Calculated properties

Within DFT-PBEsol, S2Sc3Te2 (C2/m, #12) is found to have a Debye temperature derived from elastic moduli of 324.6 K. MgZrSe2 (P63/mmc) was studied in DFT-PBEsol, where its Debye temperature derived from elastic moduli equals 372.2 K.